crystal & space group & system & theory & remark & result \\
\hline
Hf on B's site in free-standing monolayer h-BN & - & - & DFT-HSE06 & depends on the cell's size; a lower bound, as the guest's own compounds aren't counted; not checked against measurements & formation enthalpy of the neutral defect, ΔHf(q = 0), B-rich, Hf chemical potential set by hcp Hf 4.08 eV; formation enthalpy of the neutral defect, ΔHf(q = 0), N-rich, Hf chemical potential set by hcp Hf 1.41 eV \\
corundum (aluminium oxide) & - & Mn on the Al site (MnAl), charge -1, spin 5/2, about C3 symmetry, nucleus: Al with 6 O at 1.80 to 2.00 Å, 3.16 Å from the atom with the most spin, mean of 3 alike & DFT-HSE06 & - & ²⁷Al quadrupolar coupling constant -4.22 MHz; ηQ 0.70; spin density integrated over the atom's Voronoi cell 0.002 electrons; integrated s spin density inside the atomic PAW sphere 0.001 electrons; PAW-sphere p spin population of the atom 0.001 electrons; d-projected spin magnetization within the atom's PAW sphere 0.001 electrons \\
monoclinic zirconium oxide & - & F on the O site adjacent to Sr on the Zr site (FO–SrZr), charge 0, spin 1/2, on the O site with 3 Zr at a mean 2.09 Å, about C1 symmetry, nucleus: Zr with 7 O at 2.04 to 2.31 Å, 3.94 Å from the atom with the most spin & DD-PBE0 on HSE06 geometries & this charge is never the stable one; the sign means little, as η is near 1 & quadrupolar coupling constant of ⁹¹Zr -22.0 MHz \\
amorphous-phase GeS2 & - & one HF molecule, at one cell's bottleneck, in a ring of 8 Ge and 8 S atoms, centred 2.41 Å from the nearest atom of the undisturbed glass, closest contact H to S 1.97 Å, at the transition state & r2SCAN+rVV10 & a learned potential made the glass & highest harmonic frequency of the guest (host atoms fixed) 3360 1/cm; harmonic wavenumber ν̃ of the 2nd highest guest mode in a rigid glass matrix 640 1/cm; 3rd highest harmonic vibrational wavenumber of the guest in the rigid glass 570 1/cm; rigid-host harmonic frequency ω of guest mode 4 (in descending order of frequency) 250 1/cm; rigid-host harmonic frequency ω of guest mode 5 (in descending order of frequency) 100 1/cm \\
amorphous SiO2 with one OH group per six Si atoms (Si36O75H6 model) & - & reaction Si-OH + HBr → Si-Br + H2O of one molecule with one Si-OH bond, at one 1.61 Å bond picked as typical, with the attacked Si bonded to 4 O, and the leaving O to 1 H and 1 Si at an angle of 125° to the bond & transition-state theory on r2SCAN+rVV10 & not checked against measurements; the glass is a bond-switching model; rough, as the saddle's unstable mode wasn't resolved; a higher saddle may lie on the way; no tunnelling or back reaction & lg A at 900 °C (prefactor A in s⁻¹, incl. ZPVE contribution) 11.4 \\
Mg at the metal/ceramic-type coincidence boundary joining Ir(111) to the Si-terminated (111) face of 3C-SiC & - & substituting on the most compressed Ir site, one solute atom per 0.77 nm², matched at 4:3 surface cells, rotated by 30°, SiC strained by 1.9% and 1.9% & DFT-r2SCAN & not checked against measurements; an idealized interface, with no sites tried inside the SiC & segregation energy ΔE_seg from a bulk Ir substitutional site (negative if bound) 0.00 eV \\
clean GaN(11-20) slab & - & reaction C3H8(g) → CH(CH3)2* + H* (dissociative adsorption; CH(CH3)2 goes to the Ga atom and H to the N atom) at two bonded surface atoms (bare Ga and bare N), 1.14 nm² cell & r2SCAN+rVV10 & - & change in the slab's outward dipole per supercell on going from the initial surface to the saddle point 0.12 e Å; product-state change in the outward cell dipole, referenced to the surface before the step 0.08 e Å \\
Mg_Ni substitutional defect at the Σ5 (310)[001] symmetric tilt GB in NiSi2 (fluorite) & - & one solute atom per 0.92 nm² & DFT-PBEsol & not checked against measurements; may depend strongly on the coverage; the fracture surfaces are metastable; the cut leaves faces that lie above the crystal's plain ones & solute-induced change in the work of separation per solute atom in the Rice-Wang model, lowest-energy site on either fracture surface (negative = embrittling) -1.71 eV \\
Ag migration along the fcc Rh Σ11 (113)[1-10] symmetric tilt GB & - & - & RPBE & the same calculation in r2SCAN missed its lab check & Em of the substitutional Ag–Rh vacancy pair along [1-10] 1.21 eV; Em of the substitutional Ag–Rh vacancy pair along [33-2] 1.90 eV \\
molybdenum mononitride & Pnma & Sn on the N site (SnN), rich limits set by the pure elements or spontaneous vacancies, ignoring other compounds & DFT-r2SCAN & not checked against measurements; the perfect host can distort, which makes this less sure & heat of solution of bulk tin at the Mo-rich limit 8.48 eV; heat of solution of bulk tin at the N-rich limit 9.50 eV \\
β-trisilicon tetranitride & P63/m & C on the Si site adjacent to Hf on the Si site (CSi–HfSi), charge -3, spin 1/2, about C1 symmetry, nucleus: N with 1 C at 1.38 Å, 1 Si at 1.70 Å and 1 Hf at 2.03 Å, 1.38 Å from the atom with the most spin & DFT-HSE06 & - & ¹⁴N HFC principal value Aii (lowest in magnitude) -6.34 MHz; ¹⁴N A-tensor eigenvalue of intermediate magnitude -6.95 MHz; ¹⁴N hyperfine A-tensor eigenvalue with the largest absolute value 7.89 MHz; core polarisation term of the ¹⁴N isotropic HFCC -4.01 MHz \\
amorphous indium zinc oxide with an atomic In:Zn ratio of 2:1 & - & O atom (bonded to 2 In and 2 Zn; 1.83 Å from the defect) at interstitial H (charge +1; as a hydroxyl; nearest metals In at 2.6 Å, In at 2.6 Å, In at 2.7 Å, Zn at 2.8 Å and Zn at 2.9 Å) & DFT-r2SCAN & not checked against measurements; a learned potential made the glass; without the cell's charged background, about 0.2 eV higher per unit of positive charge; with the core hole its sign may differ & O 1s XPS binding energy shift (initial-state approximation) referenced to the mean of all O sites in the defect-free film 0.43 eV; ΔEB(O 1s, initial state) with respect to the same site in the defect-free cell 0.14 eV \\
an extra Rh atom in amorphous SiBCN with 8% H & - & charge -1, Fermi level at mid-gap, mean over cells' lowest sites & DD-PBE0 on r2SCAN geometries & not checked against measurements; the glass is a bond-switching model; the guest binds to a flaw of the glass in some cells; the glass settled further in some cells & solution energy referenced to the isolated Rh atom -4.30 eV \\
the reactant complex of the gas-phase ligand exchange Sc(CH3)2Br + Al(CH3)3 → Sc(CH3)3 + Al(CH3)2Br & - & singlet & ωB97X-D3(BJ) & - & d(Al–Br) for the bond formed by the reaction 4.71 Å; Al-Br MBO (bond formed on reaction) 0.00 \\
gaseous As(NEt2)2(OH) & - & name: bis(diethylamino)(hydroxy)arsine & binary-encounter-Bethe (BEB) theory on G0W0 levels//ωB97X-D3(BJ) & not checked against measurements & electron-impact total ionization cross section (TICS) at 8 eV 0.00773 Å²; electron-impact total ionization cross section (TICS) at 10 eV 0.581 Å²; electron-impact total ionization cross section (TICS) at 12 eV 1.56 Å²; electron-impact total ionization cross section (TICS) at 15 eV 4.87 Å²; electron-impact total ionization cross section (TICS) at 20 eV 12.4 Å²; electron-impact total ionization cross section (TICS) at 30 eV 23.6 Å² \\
splitting of surface-bound MoO2Cl2 into adsorbed MoOCl2 and one oxygen adatom on the silicon-terminated (112) face of tetragonal MoSi2 precovered with 7.3 hydrogen atoms per square nanometer & - & 1.24 nm² cell & harmonic transition-state theory on r2SCAN+rVV10//rev-vdW-DF2 & the same calculation in rev-vdW-DF2 missed its lab check on clean surfaces' barriers; the surface itself rearranges; the layer rearranges into a higher form than its reference, and a lower one may exist; may be too fast, as any rise to the separated fragments isn't counted & log10 of the unblocked reaction probability per gas-surface encounter at 300 °C (no blocking by the layer) 0.0 \\
ring fragment cyclo[C(CH2CH3)(SiI3)CHCHCHCH] on Ni/Si-terminated NiSi(010), axes b < a < c & - & - & r2SCAN+rVV10//rev-vdW-DF2 & the same calculation in rev-vdW-DF2 missed its lab check & adsorption energy (negative values indicate binding) -2.53 eV; E_f (vs. CH4(g), SiH4(g), HI(g), H2(g)) 3.34 eV \\
bilayer of α-In2Se3-type Al2Se3 (fourfold side down) in AbBcA AbBcA stacking & - & sites lettered from the bottom, anions in capitals & r2SCAN+rVV10 & not checked against measurements; rough, as the gap is nearly or fully closed & energy of this stacking minus that of AbBcA BcCaB stacking 67.92 meV per unit cell; perpendicular distance between facing atomic planes of neighbouring layers 3.970 Å; Δφ (electrostatic potential in vacuum, above minus below) -3818.9 mV \\
amorphous In-Ga oxide (In:Ga = 1:2) & - & metal with a share of the trapped electrons at an O vacancy (charge 0) & HSE06 on r2SCAN geometries & such values missed their lab check, which had only other elements; a learned potential made the glass; some sites may ionize in a larger cell; some sites include a lasting rearrangement of the glass & mean absolute ¹¹⁵In NQCC (C_Q) for 25 sites occupied by In 317 MHz; ¹¹⁵In nuclear quadrupole coupling constant C_Q (absolute value, minimum over 25 indium sites) 111 MHz; maximum magnitude of the ¹¹⁵In quadrupolar coupling constant C_Q over 25 In sites 523 MHz; SD (1σ) of abs(C_Q) for ¹¹⁵In over 25 In sites 104 MHz; 5-site mean of the magnitude of C_Q = eQV_zz/h for In-115 bound to 3 O 387 MHz; 14-site mean of the magnitude of C_Q = eQV_zz/h for In-115 bound to 4 O 289 MHz \\
wolfram & Im-3m & vacancy-mediated migration of K, on W's site, paired with a vacancy of W & DFT-r2SCAN & not checked against measurements & migration barrier in all three dimensions 2.53 eV; energy of the highest solute–vacancy exchange transition state above the lowest-energy solute–vacancy pair 0.02 eV; Eb(solute–vacancy), with Eb > 0 for attraction 1.42 eV \\
ordered Hf0.5Zr0.5O2 & Pc & Ga on the Hf site adjacent to W on the Hf site (GaHf–WHf), polar orthorhombic phase, Hf and Zr in alternate (001) planes, charge -2, spin 3/2, about C1 symmetry, nucleus: O with 1 Hf at 2.03 Å and 2 Zr at 2.03 to 2.15 Å, 2.86 Å from the atom with the most spin & DFT-HSE06 & - & PAW-sphere p spin population of the atom 0.009 electrons \\
Ga2O3 with an amorphous structure & - & H atom (neighbours Ga at 1.55 Å (which has 5 O); nearest O at 2.29 and 2.46 Å) at interstitial H (charge -1; as H on metal; nearest metals Ga at 1.6 Å, Ga at 2.8 Å, Ga at 2.9 Å, Ga at 3.0 Å and Ga at 3.2 Å) & DFT-r2SCAN & such values missed their lab check, which had only other elements; a learned potential made the glass; usually not the lowest form at this charge & C_Q(²H) 0.075 MHz; asymmetry parameter η of the electric field gradient tensor 0.08 \\
ordered AlSb0.5As0.5 & P-4m2 & Be on the Al site (BeAl), an ordered alloy & r2SCAN+rVV10 & - & nearest-neighbour Be–As distance, charge state 0 2.30 Å; off-centre displacement of the Be atom at charge 0 0.09 Å \\
atomic H adsorbed on Al-terminated RuAl(100) precovered with 1.9 chd per nm² & - & 1.61 nm² cell, chd: 1,3-cyclohexadiene & rev-vdW-DF2 & this method missed its lab check on clean surfaces; the program warned about an electronic state & formation energy relative to H2(g) -0.24 eV \\
organosilicate glass (SiCOH) with CH3/Si = 1/3 (Si30C10O55H30 model) & - & reaction Si-CH3 + CH3OH → Si-OCH3 + CH4 of one molecule with one Si-CH3 bond, at one 1.84 Å bond picked as typical, with the attacked Si bonded to 3 O and 1 C, and the leaving C to 3 H and 1 Si at angles of 109°, 111° and 112° to the bond, with the molecule beside it, before it reacts & r2SCAN+rVV10 & the glass is a bond-switching model & Bader charge on the attacked Si atom 3.16 e; atoms-in-molecules (AIM) net charge of the leaving carbon -0.76 e; net atomic charge of the molecule's O from Bader analysis -1.20 e; Bader charge on the transferred H atom 0.64 e \\
an O vacancy near the interface of amorphous SiO2 on monolayer MoS2 & - & 8.0 Å into the amorphous SiO2 from interface 1, total charge +1, reaction: Si-H-Si → Si-Si + H on a nearby anion & HISS & one path at one site in one model; may include a change elsewhere in the stack; the products have a lower arrangement; not checked against measurements & back-reaction barrier, Eb,rev 1.89 eV; reaction energy ΔEr (EFS − EIS) 0.85 eV \\
dehydrogenation of HCOOH* to HCOO* by adsorbed N,N'-dimethylacetamidinate to form the adsorbed amidine on Co(0001) & - & HMe-amd: N,N'-dimethylacetamidine, Me-amd: N,N'-dimethylacetamidinate & RPBE//rev-vdW-DF2 & - & ETS − EIS, with the reactants adsorbed separately as the initial state 0.41 eV \\
Ir(CH2CHCHCH) adsorbed on Ir(100) & - & - & optB88-vdW//rev-vdW-DF2 & the same calculation in rev-vdW-DF2 missed its lab check & formation energy referenced to solid Ir and gas-phase CH4 and H2 3.15 eV \\
interstitial O near SiO2 on the (0001)/(000-1) faces of 4H-SiC, model 3 & - & 5.6 Å into the 4H-SiC from interface 1, the Si face, (0001), of 4H-SiC against SiO2, bonded to 1 C + 2 Si at charge +2, bonded to 4 Si at charge -2 & DFT-HSE06 & one site in one model; a charge may be bound only by the small cell & spin-only total magnetic moment of the supercell, charge state -1 1 Bohr magnetons; d_min of the O atom (bond to C, q = -1) 1.403 Å; q_IAO(O), charge state -1 -0.66 e; largest Hirshfeld atomic magnetic moment, on Si, in charge state -1 0.18 Bohr magnetons \\
rhombohedral barium titanium oxide & - & P on the O site (PO) & DFT-r2SCAN & - & nearest-neighbour P–Ti distance, charge state -1 2.21 Å; off-centre displacement of the P atom at charge -1 0.04 Å \\
the reaction Ni(dmap)2* → Ni(CH3N(CH3)CH2C(CH3)O)(dmap)* + H* on Al/Ni-terminated NiAl(110) precovered with 4.9 C2H5 per nm² & - & 1.64 nm² cell, dmap: 1-dimethylamino-2-propoxide & r2SCAN+rVV10//rev-vdW-DF2 & the same calculation in rev-vdW-DF2 missed its lab check on clean surfaces' barriers; the barrier may be too high, as the path starts above the reactants' lowest state; it binds differently on the clean surface & ETS(covered) − ETS(clean), both relative to the gas phase 1.56 eV \\
gaseous Ni(CH2CHCH2)(CH3CH2O) & - & - & PBE0-D3(BJ)//ωB97X-D3(BJ) & - & singlet–triplet energy difference (triplet minus singlet) 29.2 kJ mol⁻¹ \\